Simulation summary

Compound; Space group; Case; Method; Remark; Eb(solute–vacancy), with Eb > 0 for attraction [eV]
Ni3Si; Pm-3m; Mg migration by the vacancy mechanism, on Ni's site, paired with a vacancy of Ni; optB86b-vdW on r2SCAN geometries; not checked against measurements; 0.24
ZrB2 (zirconium diboride); P6/mmm, no. 191; yttrium diffusion by exchange with a vacancy, on Zr's site, paired with a vacancy of Zr; PBEsol on r2SCAN geometries; "not checked against measurements; may not be converged with the cell's size"; -0.17
Ti2AlC; P63/mmc; Nb migration by the vacancy mechanism, on Al's site, paired with a vacancy of Al; PBEsol on r2SCAN geometries; not checked against measurements; 0.08
Al1 Os1; Pm-3m, no. 221; antimony diffusion by exchange with a vacancy, on Al's site, paired with a vacancy of Al; DFT-r2SCAN; "not checked against measurements; in the lowest pair an atom of Os has filled the Al vacancy and left its own site empty"; 0.44
HfB2 (hafnium diboride); P6/mmm, no. 191; nickel diffusion by exchange with a vacancy, on Hf's site, paired with a vacancy of Hf; DFT-r2SCAN; "not checked against measurements; may not be converged with the cell's size"; -0.35
TiSi (titanium monosilicide); Pnma, no. 62; copper diffusion by exchange with a vacancy, on Si's site, paired with a vacancy of Si, axes b < c < a; RPBE on r2SCAN geometries; not checked against measurements; -0.03
Ti5Si3 (pentatitanium trisilicide); P63/mcm, no. 193; magnesium diffusion by exchange with a vacancy, on Ti's site, paired with a vacancy of Ti; optB86b-vdW on r2SCAN geometries; "not checked against measurements; a structure wasn't relaxed in its final electronic state"; 0.19
RuSi; Pm-3m; Mo migration by the vacancy mechanism, on Si's site, paired with a vacancy of Si; PBEsol on r2SCAN geometries; not checked against measurements; 0.21
TaN; P-62m; Ru migration by the vacancy mechanism, on Ta's site, paired with a vacancy of Ta; PBEsol on r2SCAN geometries; "not checked against measurements; may not be converged with the cell's size"; 0.09
Pd2Si (palladium silicide); P-62m, no. 189; cobalt diffusion by exchange with a vacancy, on Pd's site, paired with a vacancy of Pd; PBEsol on r2SCAN geometries; not checked against measurements; 0.12
HfN (hafnium nitride); Fm-3m, no. 225; indium diffusion by exchange with a vacancy, on Hf's site, paired with a vacancy of Hf; DFT-r2SCAN; not checked against measurements; 0.15
NiSi (nickel monosilicide); Pnma, no. 62; lanthanum diffusion by exchange with a vacancy, on Si's site, paired with a vacancy of Si, axes b < a < c; PBEsol on r2SCAN geometries; "not checked against measurements; may not be converged with the cell's size; the host rearranges differently round the pair and the lone vacancy"; 2.05
Ru1 Ti1; Pm-3m, no. 221; silver diffusion by exchange with a vacancy, on Ru's site, paired with a vacancy of Ru; RPBE on r2SCAN geometries; not checked against measurements; 0.07
HfC; Fm-3m; Mn migration by the vacancy mechanism, on C's site, paired with a vacancy of C; optB86b-vdW on r2SCAN geometries; not checked against measurements; 0.28
Ta2C (tantalum hemicarbide); P-3m1, no. 164; platinum diffusion by exchange with a vacancy, on Ta's site, paired with a vacancy of Ta; RPBE on r2SCAN geometries; "not checked against measurements; the host rearranges differently round the pair and the lone vacancy"; 1.01
NbSi2 (niobium disilicide); P6222, no. 180; tungsten diffusion by exchange with a vacancy, on Nb's site, paired with a vacancy of Nb; optB86b-vdW on r2SCAN geometries; not checked against measurements; 0.20
Al1 C1 Ta2; P63/mmc, no. 194; bismuth diffusion by exchange with a vacancy, on Al's site, paired with a vacancy of Al; RPBE on r2SCAN geometries; "not checked against measurements; may not be converged with the cell's size"; 0.53
V2AlC (vanadium aluminum carbide); P63/mmc, no. 194; niobium diffusion by exchange with a vacancy, on Al's site, paired with a vacancy of Al; optB86b-vdW on r2SCAN geometries; not checked against measurements; -0.01
VN (vanadium nitride); P-6m2, no. 187; beryllium diffusion by exchange with a vacancy, on V's site, paired with a vacancy of V; PBEsol on r2SCAN geometries; "not checked against measurements; a structure wasn't relaxed in its final electronic state"; 1.05
TiTaN2; I41/amd; Bi migration by the vacancy mechanism, an ordered alloy, on N's site, paired with a vacancy of N; optB86b-vdW on r2SCAN geometries; not checked against measurements; 1.04
RhSi (rhodium silicide); Pnma, no. 62; vanadium diffusion by exchange with a vacancy, on Rh's site, paired with a vacancy of Rh, axes b < a < c; PBEsol on r2SCAN geometries; not checked against measurements; 0.21
MoP; P-6m2; Ag migration by the vacancy mechanism, on P's site, paired with a vacancy of P; optB86b-vdW on r2SCAN geometries; not checked against measurements; 0.04
TaB2 (tantalum diboride); P6/mmm, no. 191; potassium diffusion by exchange with a vacancy, on Ta's site, paired with a vacancy of Ta; RPBE on r2SCAN geometries; not checked against measurements; -0.01
PtAl2 (platinum dialuminide); Fm-3m, no. 225; titanium diffusion by exchange with a vacancy, on Al's site, paired with a vacancy of Al; PBEsol on r2SCAN geometries; not checked against measurements; 0.12
AuAl2 (purple plague); Fm-3m, no. 225; copper diffusion by exchange with a vacancy, on Al's site, paired with a vacancy of Al; PBEsol on r2SCAN geometries; not checked against measurements; 0.05
Al3 Ru2; I4/mmm, no. 139; palladium diffusion by exchange with a vacancy, on Ru's site, paired with a vacancy of Ru; DFT-r2SCAN; not checked against measurements; 0.19
TiC (titanium carbide); Fm-3m, no. 225; calcium diffusion by exchange with a vacancy, on Ti's site, paired with a vacancy of Ti; PBEsol on r2SCAN geometries; not checked against measurements; 1.66
RhAl (rhodium aluminide); Pm-3m, no. 221; nickel diffusion by exchange with a vacancy, on Rh's site, paired with a vacancy of Rh; DFT-r2SCAN; not checked against measurements; 0.13
TaSi2; P6222; Os migration by the vacancy mechanism, on Ta's site, paired with a vacancy of Ta; DFT-r2SCAN; not checked against measurements; 0.45
NbB2 (niobium diboride); P6/mmm, no. 191; gallium diffusion by exchange with a vacancy, on Nb's site, paired with a vacancy of Nb; DFT-r2SCAN; "not checked against measurements; the ideal crystal is unstable in this method"; 0.51
V2N; P-31m; Na migration by the vacancy mechanism, on V's site, paired with a vacancy of V; optB86b-vdW on r2SCAN geometries; not checked against measurements; 0.88
Mo2C; Pbcn; Ir migration by the vacancy mechanism, on Mo's site, paired with a vacancy of Mo, axes a < c < b; PBEsol on r2SCAN geometries; not checked against measurements; 0.45